Computed values

a-In–Ga–Zn–O with cation ratio In:Ga:Zn = 5:1:6, O atom (of a hydroxyl; neighbours Zn at 2.06 Å (which has 4 O), Zn at 2.11 Å (4 O), In at 2.25 Å (6 O); H at 1.001 Å; 1.0 Å from the defect) at interstitial H (charge +1; as a hydroxyl; nearest metals Zn at 2.4 Å, Zn at 2.5 Å, In at 2.5 Å, Zn at 2.5 Å and Ga at 2.6 Å), smeared by 1 eV, energy axis anchored to the peak position measured for ZnO; LAK with a full core hole on r²SCAN geometries (remark: not checked against measurements; a learned potential made the glass); peak cross-section of the O K-edge absorption (1st of 2 peaks) 0.87 Mb; peak cross-section of the O K-edge absorption (2nd of 2 peaks) 1.57 Mb
a-In–Ga–Zn–O with cation ratio In:Ga:Zn = 2:1:2, O atom (neighbours Zn at 1.94 Å (which has 4 O), Zn at 2.05 Å (4 O), In at 2.15 Å (6 O), In at 2.21 Å (5 O)), sample 4, generated by quenching, no defect introduced, smeared by 1 eV, energy axis anchored to the peak position measured for ZnO; LAK with a full core hole on r²SCAN geometries (remark: not checked against measurements; a learned potential made the glass); peak cross-section of the O K-edge absorption (1st of 2 peaks) 0.79 Mb; peak cross-section of the O K-edge absorption (2nd of 2 peaks) 1.07 Mb
amorphous In-Ga-Zn oxide (In:Ga:Zn = 3:1:2), O atom (neighbours Zn at 1.79 Å (which has 3 O), In at 2.06 Å (5 O), In at 2.06 Å (5 O); 3.19 Å from the defect) at an O vacancy (charge +2; the missing O was bonded to 2 In, 1 Ga and 1 Zn; nearest metals In at 2.1 Å, In at 2.3 Å, Ga at 2.4 Å, Zn at 2.9 Å and Ga at 3.3 Å), 1 eV broadening, energy scale calibrated to ZnO's measured peak; r²SCAN with half a core hole (remark: not checked against measurements; a learned potential made the glass; includes a lasting rearrangement of the glass); peak cross-section of the O K-edge absorption (1st of 3 peaks) 0.98 Mb; peak cross-section of the O K-edge absorption (2nd of 3 peaks) 0.99 Mb; peak cross-section of the O K-edge absorption (3rd of 3 peaks) 0.87 Mb
amorphous InGaZnO4 cooled from the melt at 270 K/ps, O atom (of a hydroxyl; neighbours Zn at 2.00 Å (which has 4 O), In at 2.16 Å (5 O), In at 2.60 Å (6 O); H at 0.977 Å; 0.98 Å from the defect) at interstitial H (charge +1; as a hydroxyl; nearest metals Zn at 2.3 Å, In at 2.5 Å, Zn at 2.8 Å, In at 2.9 Å and Zn at 3.1 Å), smeared by 1 eV, energy axis anchored to the peak position measured for ZnO; r²SCAN with half a core hole (remark: not checked against measurements; a learned potential made the glass); peak cross-section of the O K-edge absorption (1st of 2 peaks) 1.00 Mb; peak cross-section of the O K-edge absorption (2nd of 2 peaks) 1.13 Mb
indium gallium oxide (amorphous, 3 In per 1 Ga), O atom (neighbours Ga at 1.85 Å (which has 4 O), In at 2.12 Å (4 O), In at 2.17 Å (6 O)), sample 2, generated by quenching, no defect introduced, smeared by 1 eV, energy axis anchored to the peak position measured for ZnO; r²SCAN with a full core hole (remark: not checked against measurements; a learned potential made the glass); peak cross-section of the O K-edge absorption (1st of 3 peaks) 1.08 Mb; peak cross-section of the O K-edge absorption (2nd of 3 peaks) 0.89 Mb; peak cross-section of the O K-edge absorption (3rd of 3 peaks) 0.58 Mb
amorphous In-Ga-Zn oxide (In:Ga:Zn = 5:1:3), O atom (neighbours Ga at 1.83 Å (which has 5 O), In at 2.10 Å (5 O), In at 2.16 Å (4 O); 3.34 Å from the defect) at an O vacancy (charge 0; the missing O was bonded to 3 In and 1 Zn; nearest metals In at 1.7 Å, In at 1.8 Å, In at 2.7 Å, Zn at 2.7 Å and In at 3.6 Å), 1 eV broadening, energy scale calibrated to ZnO's measured peak; r²SCAN with a full core hole (remark: not checked against measurements; a learned potential made the glass); peak cross-section of the O K-edge absorption (1st of 3 peaks) 0.87 Mb; peak cross-section of the O K-edge absorption (2nd of 3 peaks) 0.90 Mb; peak cross-section of the O K-edge absorption (3rd of 3 peaks) 0.35 Mb
a-In–Ga–Zn–O with cation ratio In:Ga:Zn = 2:2:1, O atom (neighbours In at 2.11 Å (which has 6 O), In at 2.16 Å (6 O), In at 2.27 Å (6 O), In at 2.39 Å (6 O)), sample 3, generated by quenching, no defect introduced, smeared by 1 eV, energy axis anchored to the peak position measured for ZnO; r²SCAN with a full core hole (remark: not checked against measurements; a learned potential made the glass); peak cross-section of the O K-edge absorption (1st of 3 peaks) 1.13 Mb; peak cross-section of the O K-edge absorption (2nd of 3 peaks) 0.85 Mb; peak cross-section of the O K-edge absorption (3rd of 3 peaks) 0.36 Mb
indium gallium oxide (amorphous, 1 In per 1 Ga), O atom (neighbours Ga at 1.88 Å (which has 5 O), In at 2.05 Å (6 O), In at 2.32 Å (7 O)), sample 1, generated by quenching, no defect introduced, smeared by 1 eV, energy axis anchored to the peak position measured for ZnO; r²SCAN with a full core hole (remark: not checked against measurements; a learned potential made the glass); peak cross-section of the O K-edge absorption (1st of 2 peaks) 1.22 Mb; peak cross-section of the O K-edge absorption (2nd of 2 peaks) 0.58 Mb
a-In–Ga–Zn–O with cation ratio In:Ga:Zn = 2:1:1, mean spectrum of 8 random O atoms, sample 1, generated by quenching, no defect introduced, smeared by 1 eV, energy axis anchored to the peak position measured for ZnO; r²SCAN with half a core hole (remark: not checked against measurements; a learned potential made the glass); peak cross-section of the O K-edge absorption (1st of 2 peaks) 0.91 Mb; peak cross-section of the O K-edge absorption (2nd of 2 peaks) 0.92 Mb
a-In–Ga–Zn–O with cation ratio In:Ga:Zn = 1:3:6, O atom (neighbours Zn at 1.90 Å (which has 4 O), Zn at 1.92 Å (4 O), Zn at 2.14 Å (4 O), In at 2.15 Å (5 O)), sample 4, generated by quenching, no defect introduced, smeared by 1 eV, energy axis anchored to the peak position measured for ZnO; r²SCAN with half a core hole (remark: not checked against measurements; a learned potential made the glass); peak cross-section of the O K-edge absorption (1st of 3 peaks) 1.01 Mb; peak cross-section of the O K-edge absorption (2nd of 3 peaks) 1.30 Mb; peak cross-section of the O K-edge absorption (3rd of 3 peaks) 0.48 Mb
a-In–Ga–Zn–O with cation ratio In:Ga:Zn = 1:2:1, O atom (neighbours Ga at 1.93 Å (which has 4 O), Ga at 2.02 Å (4 O), Zn at 2.07 Å (5 O), In at 2.30 Å (5 O); 2.9 Å from the defect) at an O vacancy (charge +2; the missing O was bonded to 2 Ga and 1 Zn; nearest metals Zn at 2.2 Å, Ga at 2.3 Å, Ga at 2.6 Å, Zn at 3.3 Å and Zn at 3.5 Å), smeared by 1 eV, energy axis anchored to the peak position measured for ZnO; LAK with a full core hole on r²SCAN geometries (remark: not checked against measurements; a learned potential made the glass); peak cross-section of the O K-edge absorption (1st of 3 peaks) 1.01 Mb; peak cross-section of the O K-edge absorption (2nd of 3 peaks) 0.68 Mb; peak cross-section of the O K-edge absorption (3rd of 3 peaks) 0.49 Mb
a-In–Ga–Zn–O with cation ratio In:Ga:Zn = 1:1:4, O atom (neighbours Zn at 1.93 Å (which has 2 O), Zn at 2.05 Å (4 O), In at 2.14 Å (5 O), In at 2.15 Å (5 O); 3.14 Å from the defect) at an O vacancy (charge 0; the missing O was bonded to 1 In and 3 Zn; nearest metals Zn at 1.5 Å, Zn at 1.7 Å, Zn at 1.8 Å, In at 2.3 Å and Zn at 3.3 Å), smeared by 1 eV, energy axis anchored to the peak position measured for ZnO; r²SCAN with a full core hole (remark: not checked against measurements; a learned potential made the glass); peak cross-section of the O K-edge absorption (1st of 3 peaks) 0.80 Mb; peak cross-section of the O K-edge absorption (2nd of 3 peaks) 0.86 Mb; peak cross-section of the O K-edge absorption (3rd of 3 peaks) 0.43 Mb
a-In–Ga–Zn–O with cation ratio In:Ga:Zn = 3:1:1, mean spectrum of 8 random O atoms, sample 2, generated by quenching, no defect introduced, smeared by 1 eV, energy axis anchored to the peak position measured for ZnO; LAK with a full core hole on r²SCAN geometries (remark: not checked against measurements; a learned potential made the glass); peak cross-section of the O K-edge absorption (1st of 2 peaks) 0.91 Mb; peak cross-section of the O K-edge absorption (2nd of 2 peaks) 0.65 Mb
a-In–Ga–Zn–O with cation ratio In:Ga:Zn = 10:1:1, O atom (neighbours In at 2.06 Å (which has 4 O), In at 2.20 Å (6 O), In at 2.20 Å (6 O), In at 2.42 Å (5 O); 2.83 Å from the defect) at an O vacancy (charge 0; the missing O was bonded to 2 In and 1 Ga; nearest metals Ga at 1.8 Å, In at 2.1 Å, In at 2.6 Å, In at 3.1 Å and In at 3.2 Å), smeared by 1 eV, energy axis anchored to the peak position measured for ZnO; LAK with a full core hole on r²SCAN geometries (remark: not checked against measurements; a learned potential made the glass; it may ionize in a larger cell); peak cross-section of the O K-edge absorption (1st of 3 peaks) 1.22 Mb; peak cross-section of the O K-edge absorption (2nd of 3 peaks) 0.55 Mb; peak cross-section of the O K-edge absorption (3rd of 3 peaks) 0.47 Mb
amorphous In-Zn oxide (In:Zn = 1:3), O atom (neighbours Zn at 1.98 Å (which has 4 O), Zn at 2.04 Å (4 O), Zn at 2.15 Å (5 O), In at 2.29 Å (5 O), Zn at 2.29 Å (5 O)), defect-free, quenched sample 2, 1 eV broadening, energy scale calibrated to ZnO's measured peak; r²SCAN with half a core hole (remark: not checked against measurements; a learned potential made the glass); peak cross-section of the O K-edge absorption (1st of 2 peaks) 1.14 Mb; peak cross-section of the O K-edge absorption (2nd of 2 peaks) 0.44 Mb
amorphous-phase Ga2O3, O atom (neighbours Ga at 1.77 Å (which has 4 O), Ga at 1.80 Å (5 O)), sample 4, generated by quenching, no defect introduced, smeared by 1 eV, energy axis anchored to the peak position measured for ZnO; r²SCAN with half a core hole (remark: not checked against measurements; a learned potential made the glass); peak cross-section of the O K-edge absorption (1st of 2 peaks) 1.23 Mb; peak cross-section of the O K-edge absorption (2nd of 2 peaks) 0.78 Mb
indium zinc oxide (amorphous, 1 In per 1 Zn), O atom (neighbours Zn at 1.93 Å (which has 5 O), Zn at 1.98 Å (4 O), Zn at 2.01 Å (4 O), In at 2.25 Å (6 O)), sample 3, generated by quenching, no defect introduced, smeared by 1 eV, energy axis anchored to the peak position measured for ZnO; LAK with a full core hole on r²SCAN geometries (remark: not checked against measurements; a learned potential made the glass); peak cross-section of the O K-edge absorption (1st of 3 peaks) 0.92 Mb; peak cross-section of the O K-edge absorption (2nd of 3 peaks) 0.93 Mb; peak cross-section of the O K-edge absorption (3rd of 3 peaks) 0.40 Mb
amorphous In-Ga-Zn oxide (In:Ga:Zn = 4:1:1), O atom (neighbours Ga at 1.90 Å (which has 5 O), In at 2.12 Å (6 O), In at 2.22 Å (6 O), Zn at 2.27 Å (5 O)), defect-free, quenched sample 4, rearranged to a lower form, 1 eV broadening, energy scale calibrated to ZnO's measured peak; LAK with a full core hole on r²SCAN geometries (remark: not checked against measurements; a learned potential made the glass); peak cross-section of the O K-edge absorption (1st of 2 peaks) 1.09 Mb; peak cross-section of the O K-edge absorption (2nd of 2 peaks) 0.92 Mb
amorphous-phase In2O3, O atom (neighbours In at 2.10 Å (which has 5 O), In at 2.21 Å (6 O), In at 2.21 Å (6 O); 2.48 Å from the defect) at an O vacancy (charge +2; the missing O was bonded to 3 In; nearest metals In at 2.5 Å, In at 2.7 Å, In at 2.8 Å, In at 2.9 Å and In at 3.6 Å), smeared by 1 eV, energy axis anchored to the peak position measured for ZnO; r²SCAN with a full core hole (remark: not checked against measurements; a learned potential made the glass); peak cross-section of the O K-edge absorption (1st of 3 peaks) 0.92 Mb; peak cross-section of the O K-edge absorption (2nd of 3 peaks) 0.78 Mb; peak cross-section of the O K-edge absorption (3rd of 3 peaks) 0.41 Mb